Computed values

the formation of Ta(CH₃)₂(NH)Cl₂* and CH₄* from Ta(CH₃)₃(NH)Cl₂* and H* on the nitrogen-terminated (101̄1) facet of ε-TaN was studied in RPBE//rev-vdW-DF2 (remark: the path may rise further; a lower path, on which other bonds change too, may exist; only an estimate, as no saddle converged), where its activation barrier from the separately adsorbed reactants equals 1.51 eV.